Formula  Case  Functional  Remark  Result
gas-phase dissociative electron attachment e⁻ + InMe2(SiH3) → InMe(SiH3)⁻ + CH3  -  PBE0-D3(BJ)//ωB97X-D3(BJ)  not checked against measurements  thermochemical threshold energy at 0 K 1.00 eV
reaction Ti(CH3CH(CH3)O)* → Ti* + CH3CH(CH3)O* on Al-terminated γ-TiAl(110)  -  harmonic transition-state theory on optB88-vdW//rev-vdW-DF2  the same calculation in rev-vdW-DF2 missed its lab check on barriers  log10 of the forward rate constant in s⁻¹ (200 °C) 1.7; log10 of the forward rate constant in s⁻¹ (300 °C) 3.7; log10 of the forward rate constant in s⁻¹ (400 °C) 5.0; log10 of the backward rate constant in s⁻¹ (300 °C, per site at unit coverages) 9.2
aqueous cleavage of the Si-Sb bond of SiH2(OH)-SbH2 (a cluster model of antimony-doped silicon) by water  3 further explicit waters, in pure water, direct path with no adduct  ωB97M-V/SMD//B3LYP-D4  this method missed its lab check; the change with temperature is unreliable  Gibbs energy barrier at 80 °C (largest rise from the reactants or any minimum reached first) 70.0 kJ/mol; log10 of the Eyring rate per bond in s⁻¹ (80 °C, in pure water) 2.5; Gibbs energy barrier at 160 °C (largest rise from the reactants or any minimum reached first) 81.6 kJ/mol; log10 of the Eyring rate per bond in s⁻¹ (160 °C, in pure water) 3.1
isolated slab with 5 metal-atom layers built from bulk P42/nmc HfO2 in the (101) orientation  indexed on a 3.6 × 3.6 × 5.2 Å cell, with 2 H2O taken up on each face per 45 Å² cell  LDA on r²SCAN+rVV10 geometries  not checked against measurements  energy of the crystal that it was cut from relative to the bulk monoclinic (P21/c) phase 114.6 meV per cation
GaF3(01-12) with one added GaF3 unit  reaction Ga* + 3 F* + 3 Hhfac(g) → Ga(hfac)3(g) + 3 HF(g) at the added Ga atom (originally bonded to 6 F), 2.01 nm² cell  rev-vdW-DF2//r²SCAN+rVV10  r2SCAN+rVV10 missed its lab check on which materials etch  overall reaction energy per atom removed 0.96 eV
gas-phase reaction MoO2F → MoO2 + F  -  PBE0-D3(BJ)  -  reaction enthalpy at 298 K 557.6 kJ/mol; reaction entropy at 298 K and 1 bar 126 J/(mol K)
the reaction BCl3* → BCl2* + Cl* on Co(0001)  -  RPBE//rev-vdW-DF2  not checked against measurements  reaction energy (each species adsorbed separately) -0.53 eV
fluorinated α-Al2O3(0001) with 15.3 F/nm²  reaction AlBr* + F* + SiBr4(g) → AlBr2* + SiFBr3(g) at a top Al atom (originally bonded to 3 O and 3 F), 1.37 nm² cell  HSE06-D3(BJ)//r²SCAN+rVV10  not checked against measurements; a state may be metastable  reaction energy of the ligand's uptake 1.09 eV